Calculations on the band of the scissor of CH2 bonded to C and N (mixed with the antisymmetric deformation of CH3 bonded to C; antisymmetric deformation of CH3 bonded to N; the lower in wavenumber of 2 such; one mode per cell) at the reacting site before the step O-H* + (O)2Hf(NEtMe)2* → (O)3Hf(NEtMe)* + HNEtMe (earlier: Hf(NEtMe)4 binds at O-H and loses NEtMe as HNEtMe, then the grafted group loses NEtMe as HNEtMe to another O-H) on amorphous SiO2 with 4.1 OH per nm² (1.5 nm² cell) with DFT-PBEsol (remark: not checked against measurements; one small patch, and a learned potential made the glass) yield a per-cell infrared absorption intensity for light polarized normal to the surface of 0.3 km/mol.